Calculated properties

interstitial H near the interface of amorphous Al2O3 on β-Ga2O3(-201) (0.0 Å into the β-Ga2O3 from interface 2, bonded to 1 O at charge +1, bonded to 1 Ga at charge -1) was studied in r2SCAN (remark: one site in one model; a metastable level in HSE06; the H stays a proton, with its electrons on the stack's own atoms; its depth differs with its charge; the same calculation in HSE06 missed its lab check), where its Fermi-level position of the 0/-1 charge-state crossover above the β-Ga2O3 VBM equals 1.99 eV.